Simulation summary

| compound | space group | method | cell volume per atom [Å³/atom] |
|---|---|---|---|
| Sr<sub>2</sub>SH<sub>2</sub> | I4/mmm | r²SCAN | 19.0 |